The (110) facet of monoclinic Ag2Ga2Te3Se (C2) (terminated by Te over Ga, Te and Ga, from the bulk band edges) was studied in r2SCAN+rVV10, where its E_vac − E_CBM equals 4.4 eV.
Within DFT-HSE06, the (110) facet of tetragonal MgCdSn2As4 (I-4) (terminated by CdSnAs2 over MgSnAs2, from the bulk band edges) is found to have an E_vac − E_CBM of 4.6 eV.
The (10-14) surface of Ba4Nb2O9 (P63/m) (ending in 3 O over NbO2, from the bulk band edges) was studied in DFT-r2SCAN, where its E_vac − E_CBM equals 1.0 eV.
The (100) surface of Na2S2O7 (P-1) (ending in half a plane of O over half a plane of O and O, from the bulk band edges) was studied in DFT-r2SCAN, where its E_vac − E_CBM equals 2.6 eV.
Within DFT-HSE06, the (100) surface of PbSnTe2 (P4/mmm) (ending in half a plane of SnTe over PbTe, from the bulk band edges) is found to have an E_vac − E_CBM of 3.9 eV.
The (100) facet of orthorhombic CsSCN (Pnma) (terminated by S over CsC, from the bulk band edges) was studied in DFT-HSE06, where its E_vac − E_CBM equals 0.8 eV.
The (100) surface of KLiYF5 (P21/c) (ending in KF over F, from the bulk band edges) was studied in DFT-r2SCAN, where its E_vac − E_CBM equals 0.0 eV.
The (100) facet of tetragonal ScSnTaO6 (P4_2nm) (terminated by 3 O over ScSnTa, from the bulk band edges) was studied in DFT-r2SCAN, where its E_vac − E_CBM equals 5.0 eV.
Within DFT-HSE06, the (110) facet of monoclinic AgAlSeS (Cc) (terminated by S over Al, from the bulk band edges) is found to have an E_vac − E_CBM of 4.0 eV.
The (10-13) facet of trigonal ZnSbAsO6 (P-31c) (terminated by half a plane of O over O, As, O, Zn, O, As, O, 2 O and SbO2, from the bulk band edges) was studied in DFT-HSE06, where its E_vac − E_CBM equals 5.7 eV.
Within DFT-r2SCAN, the (001) facet of monoclinic Sn3(PO4)2 (P2_1/c) (terminated by Sn over O, from the bulk band edges) is found to have an E_vac − E_CBM of 2.2 eV.
Within r2SCAN+U, the (110) facet of tetragonal Fe2GeO4 (I4_1/a) (terminated by half a plane of Fe2O4 over Ge, from the bulk band edges) is found to have an E_vac − E_CBM of 4.7 eV.